1. amorphous Al₂O₃ film surface with an areal OH density of 7.2/nm², reaction Mo(CO)6 → Mo(CO)5* + CO at a full inhibitor layer of iodoethane (bound by EtI + H* → C2H5* + HI; 4.5 per nm²), less one molecule per cell,, 1.11 nm² cell, gas at 10 Pa: transition-state theory on HSE06-D3(BJ)//r²SCAN+rVV10 (remark: not checked against measurements; an unconfirmed saddle; one patch of a glass that a learned potential made; the slab has a lower form; with estimated vibrations) activation energy for reaction out of the adsorbed state from the Arrhenius equation at 250 °C 1.35 eV, log10 k_fwd (k_fwd in s⁻¹, adsorbed reactant) at 250 °C -0.9, log10 of the reverse rate constant in s⁻¹ at 250 °C 10.0, log10 of the reaction probability at 250 °C -12.5
2. clean Cu(111) surface, reaction RuO4 → RuO3* + O* at a full inhibitor layer of 1,2,4-triazole (bound by triazole → C2H2N3* + ½ H2; 5.4 per nm²), less one molecule per cell,, 1.48 nm² cell, gas at 10 Pa: transition-state theory on r²SCAN+rVV10 (remark: not checked against measurements; an unconfirmed saddle; the inhibitors move aside, over an unknown barrier; with estimated vibrations) activation energy for reaction out of the adsorbed state from the Arrhenius equation at 250 °C 0.77 eV, log10 of the prefactor of the reaction from the adsorbed state in s⁻¹ at 250 °C 13.2, log10 k_fwd (k_fwd in s⁻¹, adsorbed reactant) at 250 °C 5.8, log10 of the reverse rate constant in s⁻¹ at 250 °C 10.7, lg(r_f / s⁻¹) per site, reverse reaction excluded, T = 250 °C 4.2
3. a-Si₃N₄ with an areal density of 4.3 per nm² for NH₂ and 4.3 per nm² for NH, reaction [C4H10N]H* + HfCp(NMe2)3 → [C4H10N]Hf(C5H5)(NMe2)2* + HNMe2 (HfCp(NMe2)3 = (cyclopentadienyl)tris(dimethylamido)hafnium) at a full inhibitor layer of butylamine (bound by BuNH2 → C4H11N*; 1.7 per nm²), 1.16 nm² cell, gas at 10 Pa: transition-state theory on ωB97M-V//r²SCAN+rVV10 (remark: not checked against measurements; an unconfirmed saddle; its edge-sharing tetrahedra may be unusually reactive; one patch of a glass that a learned potential made; other bonds change too; the slab has a lower form; with estimated vibrations) activation energy for reaction out of the adsorbed state from the Arrhenius equation at 250 °C 1.02 eV, log10 k_fwd (k_fwd in s⁻¹, adsorbed reactant) at 250 °C 2.1, log10 of the reaction probability at 250 °C -6.1
4. bare W(110), reaction [C2H3O2]* + Mo(MeCp)(CO)2(NO) → [C2H3O2]Mo(MeCp)(CO)(NO)* + CO (Mo(MeCp)(CO)2(NO) = dicarbonyl(methylcyclopentadienyl)(nitrosyl)molybdenum) at a full inhibitor layer of acetic acid (bound by AcOH → C2H3O2* + ½ H2; 7.4 per nm²), 1.48 nm² cell, gas at 10 Pa: transition-state theory on rev-vdW-DF2//r²SCAN+rVV10 (remark: not checked against measurements; an unconfirmed saddle; with estimated vibrations) activation energy for reaction out of the adsorbed state from the Arrhenius equation at 250 °C 1.72 eV, log10 k_fwd (k_fwd in s⁻¹, adsorbed reactant) at 250 °C -7.7, log10 of the reverse rate constant in s⁻¹ at 250 °C 8.5, log10 of the reaction probability at 250 °C -22.6
5. amorphous HfO2 with 6.7 OH per nm², reaction O-H* + Ru(PhEt)(Et-chd) → O-Ru(PhEt)(Et-chd·H)* (Ru(PhEt)(Et-chd) = (1-ethyl-1,4-cyclohexadiene)(ethylbenzene)ruthenium), 1.19 nm² cell, gas at 10 Pa: transition-state theory on ωB97M-V//r²SCAN+rVV10 (remark: r2SCAN+rVV10 missed its lab check on sticking probabilities; a lower path may exist; a structure isn't fully relaxed; crowded by its periodic images; one patch of a glass that a learned potential made) activation energy for reaction out of the adsorbed state from the Arrhenius equation at 250 °C 1.43 eV, log10 k_fwd (k_fwd in s⁻¹, adsorbed reactant) at 250 °C -1.6, log10 of the reverse rate constant in s⁻¹ at 250 °C 5.5, lg(r_f / s⁻¹) per site, reverse reaction excluded, T = 250 °C -2.6
6. clean Ru(0001) surface, reaction Ru(chd)(CO)3 → Ru(chd)(CO)3* (between the inhibitors; Ru(chd)(CO)3 = tricarbonyl(1,3-cyclohexadiene)ruthenium) at a full inhibitor layer of 3-hexyne (bound by hexyne → C6H9* + ½ H2; 3.2 per nm²), less one molecule per cell,, 1.57 nm² cell, gas at 10 Pa: transition-state theory on rev-vdW-DF2//r²SCAN+rVV10 (remark: not checked against measurements; from a constrained structure, not a true saddle; the inhibitors move aside, over an unknown barrier; the top may be a constrained point on the way into the layer; with estimated vibrations) activation energy for reaction out of the adsorbed state from the Arrhenius equation at 250 °C 0.63 eV, log10 k_fwd (k_fwd in s⁻¹, adsorbed reactant) at 250 °C 4.6, log10 of the reaction probability at 250 °C -9.8
7. bare Mo(110), reaction Si(nBu)(OH)3 → C4H11O3Si* + H* (by O-H scission; Si(nBu)(OH)3 = butyltrihydroxysilane), 1.12 nm² cell, gas at 10 Pa: transition-state theory on rev-vdW-DF2//r²SCAN+rVV10 (remark: this method missed its lab check on sticking probabilities; with estimated vibrations) activation energy for reaction out of the adsorbed state from the Arrhenius equation at 250 °C 0.30 eV, log10 k_fwd (k_fwd in s⁻¹, adsorbed reactant) at 250 °C 11.2, log10 of the reverse rate constant in s⁻¹ at 250 °C -3.7, log10 of the reaction probability at 250 °C 0.0
8. amorphous SiO₂ film surface with an areal OH density of 4.1/nm², reaction [CH3O3S]* + HfCp(NMe2)3 → NMe2* + [CH3O3S]Hf(C5H5)(NMe2)2 (HfCp(NMe2)3 = (cyclopentadienyl)tris(dimethylamido)hafnium) at a full inhibitor layer of methanesulfonic acid (bound by MeSO3H + OH* → CH3SO3* + H2O; 3.4 per nm²), 1.45 nm² cell, gas at 10 Pa: transition-state theory on rev-vdW-DF2//r²SCAN+rVV10 (remark: not checked against measurements; an unconfirmed saddle; one patch of a glass that a learned potential made; the slab has a lower form; with estimated vibrations) activation energy for reaction out of the adsorbed state from the Arrhenius equation at 250 °C 1.54 eV, log10 k_fwd (k_fwd in s⁻¹, adsorbed reactant) at 250 °C -4.6, log10 of the reverse rate constant in s⁻¹ at 250 °C -6.3, log10 of the reaction probability at 250 °C -18.3
9. pristine TiN(100), reaction RuCp2 → C10H9Ru* + H* (by C-H scission, on the surface's metal atoms; RuCp2 = bis(cyclopentadienyl)ruthenium) at a full inhibitor layer of butanethiol (bound by BuSH → C4H9S* + ½ H2; 5.6 per nm²), less one molecule per cell,, 1.78 nm² cell, gas at 10 Pa: transition-state theory on r²SCAN+rVV10 (remark: not checked against measurements; from a constrained structure, not a true saddle; the reference layer relaxed to a lower form; with estimated vibrations) activation energy for reaction out of the adsorbed state from the Arrhenius equation at 250 °C 3.96 eV, log10 of the prefactor of the reaction from the adsorbed state in s⁻¹ at 250 °C 12.8, log10 k_fwd (k_fwd in s⁻¹, adsorbed reactant) at 250 °C -25.4, log10 of the reaction probability at 250 °C -37.7
10. Cl-capped silicon (100)-(2×1) surface, one Cl on each atom of the dimers, reaction Cl* + SiH4 → H* + SiH3Cl, 1.18 nm² cell, gas at 10 Pa: transition-state theory on r²SCAN+rVV10 (remark: this method missed its lab check on sticking probabilities) activation energy for reaction out of the adsorbed state from the Arrhenius equation at 250 °C 1.55 eV, log10 of the prefactor of the reaction from the adsorbed state in s⁻¹ at 250 °C 10.5, log10 k_fwd (k_fwd in s⁻¹, adsorbed reactant) at 250 °C -4.5, log10 of the reverse rate constant in s⁻¹ at 250 °C -0.5, log10 of the reaction probability at 250 °C -17.3
11. clean Co(0001) surface, reaction Ru(C6H6)(chd) → C12H13Ru* + H* (by C-H scission; Ru(C6H6)(chd) = (benzene)(1,3-cyclohexadiene)ruthenium), 0.84 nm² cell, gas at 10 Pa: transition-state theory on rev-vdW-DF2//r²SCAN+rVV10 (remark: this method missed its lab check on sticking probabilities; a higher saddle may lie on the way; crowded by its periodic images; the adsorbed molecule has a nearly broken bond) activation energy for reaction out of the adsorbed state from the Arrhenius equation at 250 °C 1.01 eV, log10 k_fwd (k_fwd in s⁻¹, adsorbed reactant) at 250 °C 3.1
12. hydroxylated rutile SnO2(110), with 4.7 terminal OH and 4.7 bridging OH per nm², reaction OH* + BuSH → SBu* + H2O (BuSH = butanethiol), 1.29 nm² cell, gas at 10 Pa: transition-state theory on HSE06-D3(BJ)//r²SCAN+rVV10 (remark: r2SCAN+rVV10 missed its lab check on sticking probabilities; sensitive to the slab's thickness) activation energy for reaction out of the adsorbed state from the Arrhenius equation at 250 °C 1.27 eV, log10 k_fwd (k_fwd in s⁻¹, adsorbed reactant) at 250 °C -0.9, log10 of the reverse rate constant in s⁻¹ at 250 °C -2.3, log10 of the reaction probability at 250 °C -12.2
13. Cu₂O(100) with bridging OH at an areal density of 5.6/nm², standing in for copper's native oxide, reaction Ru(EtCp)2 → C14H17Ru* + H* (by C-H scission, and then H2O leaves to the gas; Ru(EtCp)2 = bis(ethylcyclopentadienyl)ruthenium) at a full inhibitor layer of aniline (bound by aniline + OH* → C6H6N* + H2O; 4.2 per nm²), less one molecule per cell,, 1.43 nm² cell, gas at 10 Pa: transition-state theory on rev-vdW-DF2//r²SCAN+rVV10 (remark: not checked against measurements; an unconfirmed saddle; with estimated vibrations) activation energy for reaction out of the adsorbed state from the Arrhenius equation at 250 °C 1.40 eV, log10 k_fwd (k_fwd in s⁻¹, adsorbed reactant) at 250 °C -1.1, log10 of the reverse rate constant in s⁻¹ at 250 °C 10.4, log10 of the reaction probability at 250 °C -16.0
14. hydroxylated m-ZrO₂(1̄11) slab carrying 4.5 bridging OH per nm², reaction HfCpCl3 → Hf(C5H5)Cl2* + Cl* (HfCpCl3 = trichloro(cyclopentadienyl)hafnium), 1.33 nm² cell, gas at 10 Pa: transition-state theory on HSE06-D3(BJ)//r²SCAN+rVV10 (remark: r2SCAN+rVV10 missed its lab check on sticking probabilities; includes a rearrangement of the surface) activation energy for reaction out of the adsorbed state from the Arrhenius equation at 250 °C 0.83 eV, log10 k_fwd (k_fwd in s⁻¹, adsorbed reactant) at 250 °C 4.3, lg(r_f / s⁻¹) per site, reverse reaction excluded, T = 250 °C 3.9
15. amorphous TiO₂ film surface with an areal OH density of 4.1/nm², reaction O-H* + Hf(NMe2)4 → O-Hf(NMe2)3* + HNMe2 (Hf(NMe2)4 = tetrakis(dimethylamido)hafnium) at a full inhibitor layer of aniline (bound by aniline + OH* → C6H6N* + H2O; 2.7 per nm²), 1.46 nm² cell, gas at 10 Pa: transition-state theory on r²SCAN+rVV10 (remark: not checked against measurements; one patch of a glass that a learned potential made; with estimated vibrations) activation energy for reaction out of the adsorbed state from the Arrhenius equation at 250 °C 1.02 eV, log10 of the prefactor of the reaction from the adsorbed state in s⁻¹ at 250 °C 13.1, log10 k_fwd (k_fwd in s⁻¹, adsorbed reactant) at 250 °C 3.3, log10 of the reaction probability at 250 °C -0.2
16. a-MoO₃ with 4.1 OH/nm² (Mo native oxide model), reaction O-H* + HfCl4 → O-HfCl3* + HCl, 1.46 nm² cell, gas at 10 Pa: transition-state theory on ωB97M-V//r²SCAN+rVV10 (remark: r2SCAN+rVV10 missed its lab check on sticking probabilities; one patch of a glass that a learned potential made) activation energy for reaction out of the adsorbed state from the Arrhenius equation at 250 °C 0.53 eV, log10 k_fwd (k_fwd in s⁻¹, adsorbed reactant) at 250 °C 7.5, log10 of the reverse rate constant in s⁻¹ at 250 °C 10.6, log10 of the reaction probability at 250 °C -0.6
17. amorphous Ta₂O₅ film surface with an areal OH density of 4.7/nm², reaction O-H* + MoF6 → O-MoF5* + HF, 1.27 nm² cell, gas at 10 Pa: transition-state theory on optB88-vdW//r²SCAN+rVV10 (remark: r2SCAN+rVV10 missed its lab check on sticking probabilities; a lower path may exist; a proton moves first, over the path's highest saddle; includes a surface proton's move; one patch of a glass that a learned potential made; other bonds change too; the slab has a lower form) activation energy for reaction out of the adsorbed state from the Arrhenius equation at 250 °C 0.05 eV, log10 k_fwd (k_fwd in s⁻¹, adsorbed reactant) at 250 °C 12.6